Computed values

Crystal	Symmetry	System	expt.	Theory	Remark	Calculated minimum direct band gap [eV]
BiSbTe3	C2/m	-	-	DFT-LDA	doubtful: the gap is so narrow that the bands may be crossed or inverted	0.076
zinc-blende gallium mononitride	F-43m	(110) surface plane, t_film = 7.9 Å	bulk GaN (zincblende, F-43m): band gap 3.23 eV (direct, modulated photoreflectance)	MS2	-	1.867
Janus SnSSe	-	sheet, 2 monolayers	-	HSE06@PBE	-	1.936
hexagonal cadmium monosulfide	-	-	band gap 2.42 eV (hexagonal)	DFT (PBE)	-	1.106
Sn5ZnO6	Pm	sheet, layer count 1	-	HSE06@PBE	-	3.481
aluminium antimonide	F-43m	(110) surface plane, t_film = 13.2 Å	bulk AlSb (zincblende, F-43m): smallest direct gap 2.22 eV (298 K, electroreflectance)	PBEsol+D3	-	1.244
tetragonal hafnium(IV) oxide	-	(100) surface plane, t_film = 5.3 Å	bulk HfO2 (phase not stated): smallest direct gap 5.9 eV	HSE06@PBE	-	4.215
NaCl-type ytterbium(II) sulfide	-	(001) surface plane, t_film = 11.3 Å	-	HSEsol	4f levels left out	2.883